| crystal | symmetry | system | functional | calculated E_gap [eV] | experiment |
|---|---|---|---|---|---|
| Mg2SiO4 | P-3m1 | -0.75% uniaxial strain along [1-100] | HSE | 6.7 | unstrained Mg2SiO4 (forsterite, Pnma): band gap 8.7 eV (300 K, normal-incidence specular reflectance) |
| AgPbOBr | P4/nmm | external pressure of 1 GPa | HSE | 1.2 | - |
| Cd3Al2Se6 | R3 | - | GGA-PBEsol | 1.4 | - |
| Rb2ZrI3Br3 | R-3m | at 1 GPa | HSE | 2.8 | - |
| InB6As7 | R3 | - | r²SCAN | 1.4 | - |
| Ba2Pd3P3 | Immm | - | HSE | 0.0 | - |
| Y2C3N6 | C2/m | ε_biax = +1.2% in the (001) plane | HSE | 3.6 | - |
| TlBr2I | P6_3/mmc | - | M05 | 3.9 | - |
| aluminum selenide | Pna2_1 | uniaxial strain ε = -1.6% along [100] | TPSSh | 1.9 | unstrained Al2Se3 (α): band gap 3.1 eV |
| Ti2FeIr2PdZnGa | I212121 | - | HSE | 0.0 | - |
| V2Cu3 | I4/mmm | - | r²SCAN | 0.0 | - |
| Zr4ZnCdC | P-1 | - | r²SCAN | 0.0 | - |
| Ta2W3Mo2 | R-3m | ε_biax = -2% in the (0001) plane | HSE12s | 0.0 | - |
| Ga5Al3TeSe7 | P3m1 | - | HSE06+D3 | 1.2 | - |
| NaGaSTe | Ima2 | external pressure of 4.5 GPa | GGA-PBEsol | 1.0 | - |
| FePt3 | I4/mmm | ε_biax = +1.5% in the (001) plane | PBEsol+DMFT | 0.0 | - |